the reaction Rh(EtCp)(CO)2* → Rh(CO)2* + (EtCp)* on Rh(111) was studied in rev-vdW-DF2 (remark: it probably has a faster way to split; DFT didn't follow the whole path), where its r(Rh···C) of the scissile bond in the transition structure equals 2.94 angstrom, its modulus of the imaginary harmonic frequency of the transition structure on a rigid slab equals 99 cm⁻¹, its total net Bader charge of the adsorbed species in the TS geometry equals -0.36 e and its change in forward activation energy on including zero-point energy equals -0.13 eV. The reaction O-[C4H12NSi]* + MoCp2H2 → O-MoH(C5H5)2* + [C4H12NSi]H (MoCp2H2 = bis(cyclopentadienyl)dihydridomolybdenum) at a full inhibitor layer of bis(dimethylamino)dimethylsilane (bound by SiMe2(NMe2)2 + H* → SiC4H12N* + C2H7N; 2.1 per nm²), less one molecule per cell, on OH-terminated amorphous SiO₂ (4.1 OH nm⁻²) (1.45 nm² supercell, gas pressure 10 Pa) was studied in transition-state theory on r2SCAN+rVV10 (remark: not checked against measurements; an unconfirmed saddle; one patch of a glass that a learned potential made; the reference layer relaxed to a lower form; the slab has a lower form; with estimated vibrations), where its common logarithm of the net per-site reaction rate in s⁻¹ at 150 °C, competition from other reactions ignored equals -27.9, its common logarithm of the net per-site reaction rate in s⁻¹ at 250 °C, competition from other reactions ignored equals -22.7 and its common logarithm of the net per-site reaction rate in s⁻¹ at 350 °C, competition from other reactions ignored equals -19.1. gaseous CoCp(CO)(SMe2) was studied in ωB97M-V//PBE0-D3(BJ) (remark: a ground state's spin is unsure), where its ground-state 2S+1 equals 1. Within LDA, wurtzite Al0.67Sc0.33N with La on 8.33% of the cation sites ((0001) film at +1% biaxial strain, one quasi-random Al28Sc16La4N48 cell) (remark: not checked against measurements) is found to have an ε⊥^S (static, E ⊥ c) of 11.81 and a static dielectric tensor component ε33 at fixed strain of 16.71. Within HSE06, a manganese interstitial defect in rutile TiO₂ (remark: a lower state may be missing; less sure for a partly filled d or f shell; a charge may not be stable; the host's gap is unsure; this method missed its lab check) is found to have a charge-state transition level (3+/2+) referenced to the VBM of 3.03 eV, a charge-state transition level (3+/2+) under the CBM of 0.38 eV, a charge-state transition level (2+/1+) referenced to the VBM of 3.24 eV and a charge-state transition level (2+/1+) under the CBM of 0.16 eV. Within LAK on r2SCAN geometries, an O atom (of a hydroxyl; neighbours In at 2.27 Å (which has 4 O), In at 2.32 Å (5 O), In at 2.34 Å (5 O); H at 0.993 Å; 0.99 Å from the defect) at interstitial H (charge -1; as a hydroxyl; nearest metals In at 2.6 Å, In at 2.7 Å, In at 2.8 Å, In at 2.8 Å and In at 3.1 Å) in amorphous In₂O₃ (a-In₂O₃) (remark: such values missed their lab check; a learned potential made the glass; it may ionize in a larger cell; metals trap two of the electrons, and in HSE06 such forms are almost never as stable as charge +1; includes a lasting rearrangement of the glass) is found to have a ¹⁷O quadrupolar coupling constant C_Q of -4.26 MHz and an asymmetry ηQ of the quadrupole coupling tensor of 0.50. Sb on In's site in wurtzite InN (P63mc) (charge +2, no free-carrier scattering, 1e20 defects/cm³, 300 K, relaxation-time approximation) was studied in HSE06 (partly with r2SCAN force constants) + T-matrix and Boltzmann transport (remark: the same calculation in r2SCAN missed its lab check on dopants that give free carriers; the defect's scattering is probably a little low), where its frequency at which the cumulative κL reaches 50% of its total equals 1.9 THz and its MFP at the 50% point of the phonon thermal conductivity accumulation function equals 370 nm. Within LAK on r2SCAN geometries, an O atom (neighbours In at 2.09 Å (which has 5 O), In at 2.16 Å (4 O), In at 2.19 Å (5 O), In at 2.24 Å (6 O); 3.03 Å from the defect) at an O vacancy (charge +1; the missing O was bonded to 1 In and 2 Zn; nearest metals Zn at 1.8 Å, In at 2.1 Å, Zn at 2.5 Å, In at 3.5 Å and In at 3.5 Å) in amorphous In-Zn-O with In:Zn = 2:1 (remark: a learned potential made the glass; this form is never the stable one in HSE06) is found to have a spin-up minus spin-down s-electron count in the atomic PAW sphere of 0.005 electrons and a spin-up minus spin-down p occupancy of the atom's PAW sphere of 0.085 electrons. single Cu atom on free-standing monolayer 1H-WSe₂ with a V_WSe3 vacancy complex (one W and three neighbouring Se, cut from the upper face) was studied in rev-vdW-DF2 on r2SCAN+rVV10 geometries (remark: not checked against measurements; leaving the opening costs more), where its Ea for penetration of the sheet from above, from the landing site equals 0.00 eV. Si–O bond breaking mediated by two HF in the SiO₂ model compound Si(OSiH₃)(OH)₂-OSiH₃ in water (3 extra explicit H2O, [preassociated etchant] = 1 M, associative mechanism) was studied in ωB97M-V/C-PCM//B3LYP-D4 (remark: this method missed its lab check; the change with temperature is unreliable), where its common logarithm of the transition-state theory (TST) rate per bond per second with 1 molar pre-associated etchant at 80 °C equals 0.7. Within RPBE//rev-vdW-DF2, MoOCl₄ adsorbed on Cl-precovered Mo(110) with 5.3 Cl atoms per nm² (supercell area of 1.12 nm²) (remark: the same calculation in rev-vdW-DF2 missed its lab check on clean surfaces; the layer rearranges into a higher form than its reference, and a lower one may exist; it may split as it lands) is found to have an adsorption energy E_ads (negative = bound) of -1.92 eV. the reaction Ir(MeCp)(chd)* + O* → Ir(cyclo[CH2CHCHCHCHCH])(MeCp)* + OH* on Ir(211) (chd: 1,3-cyclohexadiene) was studied in r2SCAN+rVV10//rev-vdW-DF2 (remark: this method puts whole depositions too far uphill; a pose with a barely broken bond is lower), where its surface reaction energy ΔE, each adsorbate in its own cell equals -1.11 eV. Within r2SCAN+rVV10, SiMe2(NMe2)2 adsorbed on fluorinated α-Al2O3(0001), with 15.3 bridging F per nm² (coverage 0.73 per nm², intact) is found to have a distortion energy of the surface on adsorption of 0.01 eV, a deformation energy of the adsorbate of 0.07 eV, an interaction energy of adsorbate and substrate frozen in their adsorbed geometries of -0.55 eV and an E_ads,nl (nonlocal dispersion part of the adsorption energy) of -0.41 eV. Within scalar-relativistic r2SCAN, the isolated neutral Be–As diatomic system (lowest-energy state found, μ > 0 for As(δ+) polarity) is found to have a dipole moment at a separation of 1.4 Å of -2.74 D, a dipole moment at a separation of 1.5 Å of -3.04 D, a dipole moment at a separation of 1.6 Å of -3.23 D, a dipole moment at a separation of 1.8 Å of -3.43 D and a dipole moment at a separation of 2 Å of 0.18 D. A Ga atom (bonded to 4 O; 3.57 Å from the defect) at an O vacancy (charge 0; the missing O was bonded to 2 Ga and 2 Zn; nearest metals Ga at 1.6 Å, Ga at 1.7 Å, Zn at 2.6 Å, Zn at 2.8 Å and Zn at 3.3 Å) in amorphous Ga-Zn-O with Ga:Zn = 1:2 was studied in r²SCAN (remark: not checked against measurements; a learned potential made the glass; includes a lasting rearrangement of the glass; with the core hole its sign may differ), where its Ga 1s BE shift (initial state only) vs. mean Ga BE of the defect-free film equals 0.25 eV and its initial-state gallium 1s core-electron binding energy minus that of the same atom without the defect equals 0.19 eV. An O atom (bonded to 1 In, 1 Ga and 2 Zn at 1.89 to 2.20 Å) in amorphous In-Ga-Zn oxide (In:Ga:Zn = 2:1:3) (defect-free, quenched sample 1) was studied in r²SCAN (remark: such values missed their lab check; a learned potential made the glass; the sign means little, as η is near 1), where its ¹⁷O quadrupolar coupling constant C_Q equals 1.31 MHz and its asymmetry ηQ of the quadrupole coupling tensor equals 0.93. Within r²SCAN, S substituting for Rh at the Σ3 (111)[1-10] symmetric tilt grain boundary in CsCl-type RhAl (one solute atom per 0.61 nm²) (remark: not checked against measurements; a lower, rearranged form isn't counted; the fracture surfaces are metastable) is found to have a free-surface minus interface segregation energy per solute atom (Rice-Wang, negative = embrittling), with the most stable site on either fracture surface of -3.11 eV, a ΔW_sep per unit area with the solute on its preferred fracture surface, at the most stable site of -0.81 J/m^2 and an energy to transfer the solute from a substitutional site in bulk RhAl to its most stable site on either fracture surface of -4.98 eV. MgO (Fm-3m) (in shear on (111) along [-1-12], other stresses relaxed) was studied in r²SCAN (remark: past the first instability in r2SCAN), where its stored elastic energy under 17.5% shear deformation equals 88.7 meV/atom, its stored elastic energy under 21% shear deformation equals 119.9 meV/atom, its stored elastic energy under 24.5% shear deformation equals 152.5 meV/atom, its stored elastic energy under 28% shear deformation equals 185.4 meV/atom, its stored elastic energy under 31.5% shear deformation equals 217.7 meV/atom and its stored elastic energy under 35% shear deformation equals 248.6 meV/atom. the reaction CH3N* → CH3* + N* on N/Ti-terminated TiN(100) was studied in harmonic transition-state theory on r2SCAN+rVV10//rev-vdW-DF2 (remark: the same calculation in rev-vdW-DF2 missed its lab check on barriers), where its log10 of the rate constant of the forward reaction in s⁻¹ at 200 °C equals -17.1, its log10 of the rate constant of the forward reaction in s⁻¹ at 300 °C equals -12.0, its log10 of the rate constant of the forward reaction in s⁻¹ at 400 °C equals -8.4 and its lg(k_rev/s⁻¹) at 300 °C, site-normalised, unit coverages equals -2.5. the gas-phase dissociative electron attachment e⁻ + Cu(acac)(NCMe) → Cu(NCMe)⁻ (as loosely held pieces) + acac (NCMe: acetonitrile, acac: acetylacetonato) was studied in ωB97M-V//ωB97X-D3(BJ) (remark: not checked against measurements), where its thermochemical threshold Eth(0 K) equals 2.96 eV. Within r²SCAN, an O atom (bonded to 2 In and 1 Ga; 2.82 Å from the defect) at an O vacancy holding one H (charge +1; as H on metal; the missing O was bonded to 1 In and 2 Ga; nearest metals Ga at 1.7 Å, Ga at 1.9 Å, In at 2.2 Å, Ga at 3.4 Å and In at 3.4 Å) in a-InGaZnO (In:Ga:Zn = 1:4:1) (remark: not checked against measurements; a learned potential made the glass; without the cell's charged background, about 0.2 eV higher per unit of positive charge; with the core hole its sign may differ) is found to have an O 1s BE shift (initial state only) vs. mean O BE of the defect-free film of 0.16 eV and an initial-state oxygen 1s core-electron binding energy minus that of the same atom without the defect of 0.49 eV. Within harmonic transition-state theory on optB88-vdW//rev-vdW-DF2, AlF₃* → AlF₂* + F* on Al/Ni-terminated NiAl(110) (remark: the same calculation in rev-vdW-DF2 missed its lab check on barriers; no saddle was found on the path) is found to have a log10 of the rate constant of the forward reaction in s⁻¹ at 200 °C of 6.5, a log10 of the rate constant of the forward reaction in s⁻¹ at 300 °C of 8.0, a log10 of the rate constant of the forward reaction in s⁻¹ at 400 °C of 9.0, a lg(k_rev/s⁻¹) at 300 °C, site-normalised, unit coverages of 13.1 and a log10 of the probability of reaction per surface impingement from the gas at 300 °C of 0.0. Within harmonic transition-state theory on RPBE//rev-vdW-DF2, Al(C₂H₅)₃(ads) → Al(C₂H₅)₂(ads) + C₂H₅(ads) on θ-CuAl₂(001) (Al termination, acetylacetonate precoverage 1.1 nm⁻²) (1.83 nm² cell, acac: acetylacetonate) (remark: the surface itself rearranges; it may split as it lands; may be too fast, as any rise to the separated fragments isn't counted) is found to have a log10 of the rate constant of the forward reaction in s⁻¹ at 200 °C of 10.1, a log10 of the rate constant of the forward reaction in s⁻¹ at 300 °C of 10.6 and a log10 of the rate constant of the forward reaction in s⁻¹ at 400 °C of 11.0. A strontium substitutional on germanium in zincblende Ge₀.₅Si₀.₅ (No. 216) was studied in r2SCAN with HSE06 band edges (remark: not converged with the cell's size; such peaks were too low in GaN), where its Eem (radiative e⁻ capture, initial charge 0) equals 0.51 eV.